First-principles data

formula, system, functional, remark, E(pre-reaction complex) − E(empty glass) − E(free molecule) [eV]
Si32C16O48H32 model of organosilicate glass (SiCOH) in which one bridge in four is CH2, "reaction Si-O + NH3 → Si-NH2 + H-O of one molecule with one Si-O bond, at one 1.62 Å bond picked for a low product, with the attacked Si bonded to 4 O, and the leaving O to 2 Si at an angle of 131° to the bond", PBE0-D3(BJ) on r2SCAN+rVV10 geometries, not checked against measurements; the glass is a bond-switching model, -0.47
"a-SiBCN (8 at.% H, Si28B24N54C8H10 supercell)", "reaction B-C + H2O → B-OH + H-C of one molecule with one B-C bond, at one 1.6 Å bond picked as typical, with the attacked B bonded to 2 N and 1 C, and the leaving C to 4 B at angles of 108°, 118° and 119° to the bond", r2SCAN on r2SCAN+rVV10 geometries, not checked against measurements; the glass is a bond-switching model; this glass's gap and easiest reactions may be those of defects, -0.33
Hf2Si2O5N2 (amorphous), "reaction Si-N + NH3 → Si-NH2 + H-N of one molecule with one Si-N bond, at one 1.7 Å bond picked as typical, with the attacked Si bonded to 2 O and 2 N, and the leaving N to 3 Si at angles of 122° and 123° to the bond", r2SCAN on r2SCAN+rVV10 geometries, not checked against measurements; a learned potential made the glass; other bonds change too; the search is unsure in glasses with a metal, -1.32
amorphous SiC:H with a hydrogen content of 42 at.% (simulation cell Si40C44H60), "reaction Si-CH3 + HF → Si-F + CH4 of one molecule with one Si-CH3 bond, at one 1.89 Å bond picked for a low product, with the attacked Si bonded to 4 C, and the leaving C to 3 H and 1 Si at angles of 104°, 109° and 122° to the bond", PBE0-D3(BJ) on r2SCAN+rVV10 geometries, not checked against measurements; the glass is a bond-switching model, -0.36
"SiO2 (amorphous, low density)", "reaction Si-O + H2O → Si-OH + H-O of one molecule with one Si-O bond, at one 1.63 Å bond picked as typical, with the attacked Si bonded to 4 O, and the leaving O to 2 Si at an angle of 127° to the bond", rev-vdW-DF2 on r2SCAN+rVV10 geometries, not checked against measurements; the glass is a bond-switching model, -0.43
"amorphous SiOC (9 at.% C, no H, modeled as Si42C10O64)", "reaction Si-C + HF → Si-F + H-C of one molecule with one Si-C bond, at one 1.89 Å bond picked as typical, with the attacked Si bonded to 3 O and 1 C, and the leaving C to 4 Si at angles of 107°, 114° and 117° to the bond", r2SCAN on r2SCAN+rVV10 geometries, not checked against measurements; the glass is a bond-switching model, -0.26
"amorphous silicon nitride with 20 at.% incorporated H (SiN:H, simulated as Si44N62H26)", "reaction Si-H + HBr → Si-Br + H2 of one molecule with one Si-H bond, at one 1.48 Å bond picked for a low transition state, with the attacked Si bonded to H at 1.48, N at 1.72, N at 1.73 and N at 1.75 Å, and the leaving H to 1 Si", rev-vdW-DF2 on r2SCAN+rVV10 geometries, not checked against measurements; the glass is a bond-switching model, -0.74
fluorosilicate glass (SiOF) with 7% F (modelled as Si36F8O68), "reaction Si-F + HCl → Si-Cl + HF of one molecule with one Si-F bond, at one 1.57 Å bond picked as typical, with the attacked Si bonded to 1 F and 3 O, and the leaving F to 1 Si", r2SCAN on r2SCAN+rVV10 geometries, not checked against measurements; the glass is a bond-switching model, -0.16